Computed values

| Compound | System | Theory | Remark | Result |
|---|---|---|---|---|
| N atom adsorbed on Ru(0001) at a NH precoverage of 5.9 nm⁻² | 1.02 nm² cell | RPBE//rev-vdW-DF2 | the same calculation in rev-vdW-DF2 missed its lab check on clean surfaces | formation energy (against NH3(g) and H2(g)) 0.46 eV; change in adsorption energy from the clean surface (positive if weaker) 0.40 eV |
| isolated La⁰–Hg⁰ atom pair | lowest electronic state found, head-on collision, by centre-of-mass energy | scalar-relativistic LDA | not checked against measurements | distance of closest approach (at 1 eV) 2.305 Å; distance of closest approach (at 3 eV) 2.131 Å; distance of closest approach (at 10 eV) 1.864 Å; distance of closest approach (at 30 eV) 1.586 Å; distance of closest approach (at 100 eV) 1.285 Å; distance of closest approach (at 300 eV) 1.035 Å |